First-principles data

Within LAK + Landauer transport, Ru at the Σ5 (310)[001] symmetric tilt grain boundary in bcc Mo (substituting for Mo, 1.27 solute atoms per nm²) (remark: the same calculation in r2SCAN missed its lab check on pure metals' clean boundaries; may not be converged) is found to have a ΔγGB (specific resistance change from the clean GB) of 0.030 fΩ m², an area-normalized resistance of 0.734 fΩ m², an electron reflection coefficient R (mean) of 46.4 % and a G/A (Landauer) of 0.6332 ×10¹⁵ S/m².
Within PBEsol + Landauer transport, Ti substituting for Al at the Σ3 (112)[1-10] symmetric tilt grain boundary in CsCl-type RuAl (2.29 solute atoms per nm²) (remark: the same calculation in r2SCAN missed its lab check on pure metals' clean boundaries; may not be converged) is found to have a ΔγGB (specific resistance change from the clean GB) of 0.026 fΩ m², an area-normalized resistance of 0.648 fΩ m², an electron reflection coefficient R (mean) of 47.0 % and a G/A (Landauer) of 0.7251 ×10¹⁵ S/m².
P at the Σ5 (310)[001] symmetric tilt grain boundary of Ir (fcc) (interstitial site, solute coverage 1.07 atoms/nm²) was studied in PBEsol + spin-orbit coupling + Landauer transport (remark: the same calculation in r2SCAN missed its lab check on pure metals' clean boundaries; may not be converged), where its ΔγGB (specific resistance change from the clean GB) equals -0.039 fΩ m², its area-normalized resistance equals 0.787 fΩ m², its electron reflection coefficient R (mean) equals 60.6 % and its G/A (Landauer) equals 0.7699 ×10¹⁵ S/m².
Within PBEsol + Landauer transport, the O atom occupying a grain-boundary interstice in hcp Ru, asymmetric 86° boundary, (8 -9 1 5)/(4 -3 -1 -15) (site at rank 105 of 143 in descending stability according to a machine-learned interatomic potential, solute atoms per area 0.97 nm⁻²) (remark: the same calculation in r2SCAN missed its lab check on pure metals' clean boundaries) is found to have a ΔγGB (specific resistance change from the clean GB) of 0.047 fΩ m², an area-normalized resistance of 0.863 fΩ m², a 1 − T̄ for electrons incident from the (8 -9 1 5) grain (T̄ = mean transmission probability) of 55.6 %, a 1 − T̄ for electrons incident from the (4 -3 -1 -15) grain (T̄ = mean transmission probability) of 61.3 % and a G/A (Landauer) of 0.6777 ×10¹⁵ S/m².
Within r²SCAN + Landauer transport, molybdenum on the Co sublattice at the Σ11 (113)[1-10] symmetric tilt grain boundary in fluorite CoSi2 (1.07 solute atoms/nm²) (remark: this method missed its lab check on pure metals' clean boundaries; may not be converged) is found to have a ΔγGB (specific resistance change from the clean GB) of -0.13 fΩ m², an area-normalized resistance of 1.85 fΩ m², an electron reflection coefficient R (mean) of 59.8 % and a G/A (Landauer) of 0.3225 ×10¹⁵ S/m².
Within LAK + Landauer transport, the Cl-doped Σ13 (431)[-111] symmetric tilt GB in fcc Cu (substitutional at Cu site, 3.07 solute atoms/nm²) (remark: the same calculation in r2SCAN missed its lab check on pure metals' clean boundaries; may not be converged) is found to have a ΔγGB (specific resistance change from the clean GB) of 0.489 fΩ m², an area-normalized resistance of 0.636 fΩ m², an electron reflection coefficient R (mean) of 42.3 % and a G/A (Landauer) of 0.6647 ×10¹⁵ S/m².
substitutional Ta on the Mo site at the (112)[1-10] symmetric tilt grain boundary of C11b MoSi2 (2.44 solute atoms/nm²) was studied in r²SCAN + Landauer transport (remark: this method missed its lab check on pure metals' clean boundaries; may not be converged; sensitive to the cell, as the crystal has few channels), where its ΔγGB (specific resistance change from the clean GB) equals 17.6 fΩ m², its area-normalized resistance equals 32.4 fΩ m², its electron reflection coefficient R (mean) equals 80.8 % and its G/A (Landauer) equals 0.02494 ×10¹⁵ S/m².
the CsCl-type NiAl Σ3 (112)[1-10] symmetric tilt boundary with Mo replacing Ni (1.24 solute atoms/nm²) was studied in PBEsol + Landauer transport (remark: the same calculation in r2SCAN missed its lab check on pure metals' clean boundaries; may not be converged), where its ΔγGB (specific resistance change from the clean GB) equals 0.318 fΩ m², its area-normalized resistance equals 0.599 fΩ m², its electron reflection coefficient R (mean) equals 38.6 % and its G/A (Landauer) equals 0.6449 ×10¹⁵ S/m².
Zn substituting for Sc at the Σ5 (210)[001] symmetric tilt grain boundary in L12 Al3Sc (0.89 solute atoms per nm²) was studied in r²SCAN + Landauer transport (remark: this method missed its lab check on pure metals' clean boundaries; may not be converged), where its ΔγGB (specific resistance change from the clean GB) equals 0.16 fΩ m², its area-normalized resistance equals 1.69 fΩ m², its electron reflection coefficient R (mean) equals 49.4 % and its G/A (Landauer) equals 0.2915 ×10¹⁵ S/m².
Ni substituting for Ti at the (011) twin boundary in C54 TiSi2 (3.53 solute atoms per nm², with a the shortest axis and c the longest) was studied in PBEsol + Landauer transport (remark: the same calculation in r2SCAN missed its lab check on pure metals' clean boundaries; may not be converged), where its ΔγGB (specific resistance change from the clean GB) equals 1.53 fΩ m², its area-normalized resistance equals 2.31 fΩ m², its electron reflection coefficient R (mean) equals 58.6 % and its G/A (Landauer) equals 0.2531 ×10¹⁵ S/m².
W at the Σ5 (210)[001] symmetric tilt grain boundary of Rh (fcc) (substitutional at Rh site, 3.1 solute atoms/nm²) was studied in PBEsol + Landauer transport (remark: the same calculation in r2SCAN missed its lab check on pure metals' clean boundaries; may not be converged), where its ΔγGB (specific resistance change from the clean GB) equals 0.153 fΩ m², its area-normalized resistance equals 0.471 fΩ m², its electron reflection coefficient R (mean) equals 52.4 % and its G/A (Landauer) equals 1.114 ×10¹⁵ S/m².
Within LAK + Landauer transport, interstitial N at the (110) twin boundary in MnP-type NiSi (2.94 solute atoms per nm²) (remark: the same calculation in r2SCAN missed its lab check on pure metals' clean boundaries) is found to have a ΔγGB (specific resistance change from the clean GB) of 0.81 fΩ m², an area-normalized resistance of 2.00 fΩ m², an electron reflection coefficient R (mean) of 54.5 % and a G/A (Landauer) of 0.2727 ×10¹⁵ S/m².
bcc W asymmetric Σ27 35.4° (1 -4 1)/(-11 -4 5) grain boundary with interstitial O (site at rank 29 of 88 in descending stability according to a machine-learned interatomic potential, solute atoms per area 0.78 nm⁻²) was studied in PBEsol + Landauer transport (remark: the same calculation in r2SCAN missed its lab check on pure metals' clean boundaries; the solute changed the boundary's structure), where its ΔγGB (specific resistance change from the clean GB) equals 0.045 fΩ m², its area-normalized resistance equals 1.41 fΩ m², its 1 − T̄ for electrons incident from the (1 -4 1) grain (T̄ = mean transmission probability) equals 57.4 %, its 1 − T̄ for electrons incident from the (-11 -4 5) grain (T̄ = mean transmission probability) equals 56.5 % and its G/A (Landauer) equals 0.4040 ×10¹⁵ S/m².